First-principles data

optB86b-vdW on r2SCAN geometries gives Pt diffusion by exchange with a vacancy in NbSi$_2$ (space group P6$_2$22, No. 180) (Si-site substitutional–vacancy pair, vacancy also on the Si site) (remark: not checked against measurements; activation energies built on it missed their lab check) a migration energy along [001] of 0.84 eV, an upper bound on the 3D migration barrier of 1.00 eV and an E$_{saddle}$,max (solute hops) − E$_{min}$ (solute–vacancy pair) of 0.75 eV.

PBEsol on r2SCAN geometries gives K diffusion by exchange with a vacancy in TaN (space group P$\bar{6}$2m, No. 189) (Ta-site substitutional–vacancy pair, vacancy also on the Ta site) (remark: not checked against measurements; activation energies built on it missed their lab check) a migration barrier within the (001) plane of 5.57 eV, an upper bound on the 3D migration barrier of 6.81 eV and an E$_{saddle}$,max (solute hops) − E$_{min}$ (solute–vacancy pair) of 2.10 eV.

RPBE on r2SCAN geometries gives migration of the Al interstitial in HfB$_2$ (space group P6/mmm, No. 191) (remark: not checked against measurements) a 3D migration barrier of 4.31 eV, a ΔE (true interstitial − most stable form, on a host atom's site) of 3.99 eV and a direct interstitial hopping barrier (no intermediate substitutional configuration) of 0.32 eV.

r²SCAN gives diffusion of the pair of substitutional C and a vacancy on Si sites in bulk fluorite CoSi2 (remark: not checked against measurements) a migration energy of 1.53 eV.

PBEsol on r2SCAN geometries gives Mn migration by the vacancy mechanism in Ti2AlN (space group P63/mmc) (on Al's site, paired with a vacancy of Al) (remark: not checked against measurements; activation energies built on it missed their lab check) a migration barrier within the (001) plane of 0.78 eV and an E$_{saddle}$,max (solute hops) − E$_{min}$ (solute–vacancy pair) of 0.71 eV.

r²SCAN predicts that Mg migration by the vacancy mechanism in Re (space group P63/mmc) (on Re's site, paired with a vacancy of Re) (remark: not checked against measurements) has a migration barrier within the (001) plane of 1.71 eV, an upper bound on the 3D migration barrier of 1.85 eV, an E$_{saddle}$,max (solute hops) − E$_{min}$ (solute–vacancy pair) of 0.82 eV and a vacancy–solute binding energy, positive for attraction of 0.22 eV.

GGA-PBEsol gives Na migration by the interstitial mechanism in zinc-blende ZnSe (space group F-43m) (path: the lowest for long-range travel, charge +1) (remark: not checked against measurements) a migration barrier of 0.90 eV, a migration volume ΔV$_m$ = ∂E$_m$/∂P of 5.9 Å³, a slope of migration energy vs. tensile biaxial strain in the (001) plane of -19 meV/%, a smallest signed change in migration barrier per unit tensile strain over all orientations, uniaxial stress along [110] of -32 meV/% and a maximum strain derivative of the migration barrier over orientations, uniaxial stress along [110] (tensile strain positive) of 13 meV/%.

optB86b-vdW on r2SCAN geometries gives migration of the Au interstitial in Ti$_3$SiC$_2$ (space group P6$_3$/mmc, No. 194) (remark: not checked against measurements) a migration barrier within the (001) plane of 0.11 eV, an upper bound on the 3D migration barrier of 9.83 eV and a solution energy at the highest saddle point, relative to bulk Au of 1.65 eV.

RPBE on r2SCAN geometries gives Ir migration by the vacancy mechanism in Mo2C (space group Pbcn) (on Mo's site, paired with a vacancy of Mo, axes a < c < b) (remark: not checked against measurements; activation energies built on it missed their lab check) a migration energy along [001] of 2.65 eV, an upper bound on the migration barrier within the (010) plane of 2.75 eV, an upper bound on the 3D migration barrier of 2.87 eV and an E$_{saddle}$,max (solute hops) − E$_{min}$ (solute–vacancy pair) of 2.27 eV.

r²SCAN gives migration of the $\mathrm{Fe_{Y}}$–$\mathrm{V_{Y}}$ pair in cubic Y$_2$O$_3$ (space group Ia$\bar{3}$, No. 206) (path: the lowest for long-range travel, charge -3) (remark: not checked against measurements) a migration barrier of 2.30 eV.

r²SCAN gives W diffusion by exchange with a vacancy in Ni$_2$Al$_3$ (space group P$\bar{3}$m1, No. 164) (Al-site substitutional–vacancy pair, vacancy also on the Al site) (remark: not checked against measurements; activation energies built on it missed their lab check) a migration barrier within the (001) plane of 1.09 eV, an upper bound on the 3D migration barrier of 1.40 eV and an E$_{saddle}$,max (solute hops) − E$_{min}$ (solute–vacancy pair) of 1.09 eV.

optB86b-vdW on r2SCAN geometries predicts that Hf migration by the vacancy mechanism in TaB2 (space group P6/mmm) (on Ta's site, paired with a vacancy of Ta) (remark: not checked against measurements; activation energies built on it missed their lab check) has a migration barrier within the (001) plane of 6.36 eV, an upper bound on the 3D migration barrier of 9.11 eV and an E$_{saddle}$,max (solute hops) − E$_{min}$ (solute–vacancy pair) of 6.36 eV.

RPBE on r2SCAN geometries gives Rh diffusion by exchange with a vacancy in RuTi (space group Pm$\bar{3}$m, No. 221) (starting from Rh_Ti + V_Ti, lowest-energy pair with Rh moved to the Ru site) (remark: not checked against measurements; an upper bound; activation energies built on it missed their lab check) a 3D migration barrier of 2.36 eV and an E$_{saddle}$,max (solute hops) − E$_{min}$ (solute–vacancy pair) of 0.97 eV.

r²SCAN gives Hf diffusion by exchange with a vacancy in Au (space group Fm$\bar{3}$m, No. 225) (Au-site substitutional–vacancy pair, vacancy also on the Au site) (remark: not checked against measurements) a 3D migration barrier of 1.44 eV, an E$_{saddle}$,max (solute hops) − E$_{min}$ (solute–vacancy pair) of 1.44 eV and a vacancy–solute binding energy, positive for attraction of 0.07 eV.

r²SCAN predicts that migration of the Be interstitial in TiSi$_2$ (space group Fddd, No. 70) (c > b > a) (remark: not checked against measurements) has a migration energy along [110] of 1.38 eV, a 3D migration barrier of 1.67 eV and a solution energy at the highest saddle point, relative to bulk Be of 2.28 eV.

r²SCAN gives migration of the Au interstitial in W$_2$C (space group P$\bar{3}$1m, No. 162) (remark: not checked against measurements) a migration barrier within the (001) plane of 1.46 eV, a 3D migration barrier of 2.61 eV and a solution energy at the highest saddle point, relative to bulk Au of 7.50 eV.

optB86b-vdW on r2SCAN geometries gives Ni diffusion by exchange with a vacancy in RhAl (space group Pm$\bar{3}$m, No. 221) (Al-site substitutional–vacancy pair, vacancy also on the Al site) (remark: not checked against measurements; activation energies built on it missed their lab check) a 3D migration barrier of 2.72 eV and an E$_{saddle}$,max (solute hops) − E$_{min}$ (solute–vacancy pair) of 2.72 eV.

r²SCAN predicts that diffusion of the interstitial O along the coincidence interface of NiAl(110) with Ta-terminated WC-type TaN(0001) (lattices matched 13:20 by surface cells, in-plane rotation 16.1°, TaN lattice strained to fit by 1.5% and -0.6%) (remark: this method missed its lab check; an idealized interface) has a migration barrier along [001] of 1.98 eV, a migration barrier along [1$\bar{1}$0] of 1.98 eV, a minimum migration barrier over directions, relative to the bulk value of 1.92 eV and a migration barrier in the easiest direction minus the bulk's, plus the segregation energy of -0.62 eV.

PBEsol on r2SCAN geometries gives migration of the Ta interstitial in Nb$_2$N (space group P$\bar{3}$1m, No. 162) (remark: not checked against measurements; a lower, disordered structure isn't counted; a lower path may be missing) a migration barrier within the (001) plane of 0.77 eV, a solution energy at the highest saddle point, relative to bulk Ta of 8.59 eV and a direct interstitial hopping barrier (no intermediate substitutional configuration) of 0.41 eV.

PBEsol on r2SCAN geometries predicts that Na migration by the vacancy mechanism in VN (space group P-6m2) (on V's site, paired with a vacancy of V) (remark: not checked against measurements; a structure wasn't relaxed in its final electronic state; activation energies built on it missed their lab check) has a migration barrier within the (001) plane of 2.74 eV, an upper bound on the 3D migration barrier of 3.11 eV and an E$_{saddle}$,max (solute hops) − E$_{min}$ (solute–vacancy pair) of 0.53 eV.

PBEsol on r2SCAN geometries gives Ge migration by the vacancy mechanism in ZrSi2 (space group Cmcm) (on Si's site, paired with a vacancy of Si, axes c < a < b) (remark: not checked against measurements; activation energies built on it missed their lab check) a migration barrier within the (010) plane of 1.18 eV, an upper bound on the 3D migration barrier of 1.85 eV and an E$_{saddle}$,max (solute hops) − E$_{min}$ (solute–vacancy pair) of 0.98 eV.

GGA-PBEsol gives vacancy-mediated diffusion of substitutional Ru paired with a vacancy on the Ni sublattice along the Σ3 (111)[1$\bar{1}$0] symmetric tilt boundary of CsCl-type NiAl (remark: not checked against measurements; a lower path may exist) a migration barrier along [1$\bar{1}$0] of 3.06 eV, a migration barrier along [11$\bar{2}$] of 3.06 eV, a minimum migration barrier over directions, relative to the bulk value of -0.33 eV and a migration barrier in the easiest direction minus the bulk's, plus the segregation energy of -0.64 eV.

GGA-PBEsol predicts that diffusion of the pair of substitutional F and a vacancy on N sites along the Σ3 (111)[1-10] symmetric tilt grain boundary in rock-salt TiN (remark: not checked against measurements) has a migration barrier along [1$\bar{1}$0] of 2.94 eV, a migration barrier along [11$\bar{2}$] of 2.94 eV, a minimum migration barrier over directions, relative to the bulk value of 0.03 eV and a migration barrier in the easiest direction minus the bulk's, plus the segregation energy of -0.26 eV.

RPBE gives the interstitial H atom diffusing along the (110) twin boundary of MnP-prototype NiSi (remark: not checked against measurements) a migration barrier along [001] of 0.26 eV, a migration barrier along [1$\bar{1}$0] of 0.26 eV, a minimum migration barrier over directions, relative to the bulk value of 0.00 eV and a migration barrier in the easiest direction minus the bulk's, plus the segregation energy of -0.08 eV.

PBEsol on r2SCAN geometries gives Na migration by the vacancy mechanism in IrSi (space group Pnma) (on Si's site, paired with a vacancy of Si, axes b < a < c) (remark: not checked against measurements; an upper bound; activation energies built on it missed their lab check) a migration energy along [010] of 1.85 eV, an upper bound on the migration barrier within the (001) plane of 2.35 eV, an upper bound on the 3D migration barrier of 2.66 eV and an E$_{saddle}$,max (solute hops) − E$_{min}$ (solute–vacancy pair) of 0.62 eV.

r²SCAN predicts that Li diffusion by exchange with a vacancy in Mo$_3$Si (space group Pm$\bar{3}$n, No. 223) (Mo-site substitutional–vacancy pair, vacancy also on the Mo site) (remark: not checked against measurements; activation energies built on it missed their lab check) has a 3D migration barrier of 2.45 eV and an E$_{saddle}$,max (solute hops) − E$_{min}$ (solute–vacancy pair) of 1.19 eV.

RPBE on r2SCAN geometries gives migration of the Os interstitial in RhSi (space group Pnma, No. 62) (lattice constants ordered as b < a < c) (remark: not checked against measurements) a migration energy along [010] of 1.50 eV, a migration barrier within the (001) plane of 2.27 eV, a 3D migration barrier of 2.32 eV, a solution energy at the highest saddle point, relative to bulk Os of 4.85 eV, a ΔE (true interstitial − most stable form, on a host atom's site) of 0.43 eV and a direct interstitial hopping barrier (no intermediate substitutional configuration) of 1.74 eV.

GGA-PBEsol gives Li migration by the interstitial mechanism in rhombohedral LaAlO3 (space group R-3c) (path: the lowest for long-range travel, charge +1) (remark: not checked against measurements) a migration barrier of 0.57 eV.

r²SCAN predicts that Ta migration by the interstitial mechanism in ZrC (space group Fm-3m) (remark: not checked against measurements) has a 3D migration barrier of 1.91 eV and a solution energy at the highest saddle point, relative to bulk Ta of 10.06 eV.

RPBE on r2SCAN geometries predicts that migration of the Mo interstitial in Ni$_3$Si (space group Pm$\bar{3}$m, No. 221) (remark: not checked against measurements) has a 3D migration barrier of 1.34 eV and a solution energy at the highest saddle point, relative to bulk Mo of 5.60 eV.

RPBE gives diffusion of the interstitial B along the coincidence interface of Al3Sc(111) with Ta-terminated WC-type TaN(0001) (lattices matched 1:4 by surface cells, in-plane rotation 0°, TaN lattice strained to fit by -1.6% and -1.6%) (remark: the same calculation in r2SCAN missed its lab check; an idealized interface) a migration barrier along [10$\bar{1}$] of 1.71 eV, a migration barrier along [$\bar{1}$2$\bar{1}$] of 1.71 eV, a minimum migration barrier over directions, relative to the bulk value of 0.14 eV and a migration barrier in the easiest direction minus the bulk's, plus the segregation energy of -0.62 eV.

RPBE on r2SCAN geometries predicts that migration of the vanadium interstitial in MoP (space group P$\bar{6}$m2, No. 187) (remark: not checked against measurements) has a migration energy along [001] of 0.80 eV, a 3D migration barrier of 1.45 eV and a solution energy at the highest saddle point, relative to bulk V of 5.69 eV.